Calculated properties

AM05 gives the (001) surface of WMo (P21/m) (film thickness 20.7 Å) a mean density of states in a window of roughly ±0.2 eV centred on E_F of 0.619 states/eV per atom.
PBE gives Ti2CN (P-3m1) a mean density of states in a window of roughly ±0.2 eV centred on E_F of 0.425 states/eV per atom and a mean Fermi velocity ⟨v_F⟩ of 3.738 10⁵ m/s.
LDA predicts that a film with its surfaces parallel to the (110) planes of GaCo (with a thickness of about 12 Å) has a mean density of states in a window of roughly ±0.2 eV centred on E_F of 0.600 states/eV per atom.
PBE gives the (010) surface of YVSi2 (Pmc21) (film thickness 10.7 Å) a mean density of states in a window of roughly ±0.2 eV centred on E_F of 0.868 states/eV per atom.
LDA gives corundum-type Ti2O3 (R-3c) (remark: doubtful) a mean density of states in a window of roughly ±0.2 eV centred on E_F of 0.435 states/eV per atom.
PBE gives the (001) surface of RhCu2 (I4/mmm) (21.8 Å film) a mean density of states in a window of roughly ±0.2 eV centred on E_F of 1.124 states/eV per atom.
PBEsol gives the (010) surface of MoAg (P21/m) (film thickness 8.2 Å) a mean density of states in a window of roughly ±0.2 eV centred on E_F of 0.606 states/eV per atom.
PBEsol predicts that the (010) surface of ZrTi2FeNi2 (P21/m) (film thickness 4.1 Å) (remark: doubtful) has a mean density of states in a window of roughly ±0.2 eV centred on E_F of 1.096 states/eV per atom.
PBEsol predicts that the (10-10) surface of CoAg (P63/mmc) (film thickness 6.9 Å) has a mean density of states in a window of roughly ±0.2 eV centred on E_F of 0.887 states/eV per atom, a spin polarization near E_F of -64.12 % and a largest local spin magnetic moment μ_spin of 1.759 μ_B.
PBEsol+D3(BJ)+SOC predicts that a sheet of CuSe (P4/nmm) (3 layers) has a mean density of states in a window of roughly ±0.2 eV centred on E_F of 0.679 states/eV per atom.
PBEsol gives the (110) surface of LiPdAgIn (F-43m) (film thickness 6.8 Å) a mean density of states in a window of roughly ±0.2 eV centred on E_F of 0.540 states/eV per atom.
PBE gives Heusler TiAlRu2 (Fm-3m) a mean density of states in a window of roughly ±0.2 eV centred on E_F of 0.878 states/eV per atom and a mean Fermi velocity ⟨v_F⟩ of 3.373 10⁵ m/s.
PBEsol predicts that BaNi2PAs (I4mm) has a mean density of states in a window of roughly ±0.2 eV centred on E_F of 0.752 states/eV per atom, a G_Hill of 34.72 GPa, a Hill Young's modulus E_H of 90.77 GPa, a second-order elastic constant C11 of 152.4 GPa, a second-order elastic constant C12 of 22.32 GPa and a second-order elastic constant C13 of 66.33 GPa.
PBE+D3(BJ) gives Ga2NAs (P3m1) a mean density of states in a window of roughly ±0.2 eV centred on E_F of 0.142 states/eV per atom.
PBE predicts that a film with its surfaces parallel to the (001) planes of CuAl5 (film thickness ~13 Å, {111}-oriented with respect to the parent cubic axes) has a mean density of states in a window of roughly ±0.2 eV centred on E_F of 0.379 states/eV per atom.
PBEsol predicts that the (11-20) surface of δ-WN (P-6m2) (film thickness 8.5 Å) has a mean density of states in a window of roughly ±0.2 eV centred on E_F of 0.509 states/eV per atom.
PBE predicts that SnPbGe2 (P3m1) has a mean density of states in a window of roughly ±0.2 eV centred on E_F of 0.106 states/eV per atom.
PBE+D3(BJ) predicts that Bi2Te3-type In2Te3 (R-3m) has a mean density of states in a window of roughly ±0.2 eV centred on E_F of 0.271 states/eV per atom.
PBE gives Fe3Ni4 (C2/m) a mean density of states in a window of roughly ±0.2 eV centred on E_F of 0.957 states/eV per atom, a spin polarization near E_F of -65.17 % and a largest local spin magnetic moment μ_spin of 2.675 μ_B.
PBEsol predicts that the (100) surface of VMoGe4 (P21/m) (film thickness 6.3 Å) has a mean density of states in a window of roughly ±0.2 eV centred on E_F of 0.937 states/eV per atom.
PBE gives the (001) surface of PdAl (P213) (7.4 Å film) a mean density of states in a window of roughly ±0.2 eV centred on E_F of 0.318 states/eV per atom.
LDA gives the (11-20) surface of TiWC2 (R-3m) (film thickness 7.6 Å) a mean density of states in a window of roughly ±0.2 eV centred on E_F of 0.512 states/eV per atom.
PBE gives the (001) surface of Li2MnCoAs2 (P-4m2) (film thickness 6.2 Å) (remark: doubtful) a mean density of states in a window of roughly ±0.2 eV centred on E_F of 0.543 states/eV per atom, a spin polarization near E_F of -6.77 % and a largest local spin magnetic moment μ_spin of 2.450 μ_B.
rSCAN predicts that the (0001) surface of CrSi2-type TaGe2 (film thickness 6.8 Å) has a mean density of states in a window of roughly ±0.2 eV centred on E_F of 0.590 states/eV per atom.
PBE gives IrPtAu2 (P-6m2) a mean density of states in a window of roughly ±0.2 eV centred on E_F of 1.242 states/eV per atom.
vdW-DF-cx predicts that NiGa2S4 (P-3m1) (remark: doubtful: the smearing may have much effect on the result) has a mean density of states in a window of roughly ±0.2 eV centred on E_F of 0.493 states/eV per atom, a spin polarization near E_F of -23.73 % and a largest local spin magnetic moment μ_spin of 0.955 μ_B.
PBEsol predicts that the (010) surface of TiSi (Cmmm) (film thickness 12.6 Å) has a mean density of states in a window of roughly ±0.2 eV centred on E_F of 0.682 states/eV per atom.
PBEsol predicts that CeNi2Ge2 (I4/mmm) has a mean density of states in a window of roughly ±0.2 eV centred on E_F of 1.381 states/eV per atom.
PBEsol predicts that the (11-20) surface of Fe3Co2Ni (P-3m1) (film thickness 8.0 Å) has a mean density of states in a window of roughly ±0.2 eV centred on E_F of 0.864 states/eV per atom, a spin polarization near E_F of -67.86 % and a largest local spin magnetic moment μ_spin of 2.976 μ_B.
LDA gives Ga3NAs2 (P3m1) a mean density of states in a window of roughly ±0.2 eV centred on E_F of 0.093 states/eV per atom.
PBE gives TaSiC2 (P63mc) a mean density of states in a window of roughly ±0.2 eV centred on E_F of 0.344 states/eV per atom, a G_Hill of 102.5 GPa, a Hill Young's modulus E_H of 262.1 GPa, a second-order elastic constant C11 of 381.6 GPa, a second-order elastic constant C12 of 111.1 GPa and a second-order elastic constant C13 of 113.7 GPa.
PBEsol predicts that the (100) surface of Hf3C2N (C2/m) (film thickness 20.5 Å) has a mean density of states in a window of roughly ±0.2 eV centred on E_F of 0.188 states/eV per atom.